Calculated properties

crystal	symmetry	case	method	surface energy per unit area [J/m2]
monoclinic Pd<sub>7</sub>Au<sub>5</sub> (20-1) surface	C2/m, #12	-	r²SCAN	1.4
orthorhombic SrCaSn (101) surface	Pnma, #62	-	r2SCAN+rVV10	0.8
monoclinic In<sub>2</sub>V<sub>2</sub>O<sub>7</sub> (010) surface	C2/m, #12	-	r2SCAN+U+rVV10	1.1
W2B	I4/mcm	(112) surface	r²SCAN	3.6